{"compound": "AlFeMnW", "space_group": "F-43m, no. 216", "system": "(110) face, slab thickness = 10.3 Å", "method": "SOGGA", "vacuum work function [eV]": 4.95}
{"compound": "GaN6Sc5", "space_group": "C2/m, no. 12", "system": "(010) face, slab thickness = 14.1 Å", "method": "PBEsol", "electron affinity [eV]": 3.04}
{"compound": "Sc3Pd2", "space_group": "R-3", "system": "Hf substituting for Sc (10-fold site), 1 in 18", "method": "PBEsol", "substitution energy E_sub [eV]": 0.51}
{"compound": "Fe2Hf3In3", "space_group": "P31m, no. 157", "method": "HSE06", "density of electronic states g(E) within roughly 0.4 eV on either side of the Fermi level [states/eV per atom]": 0.551}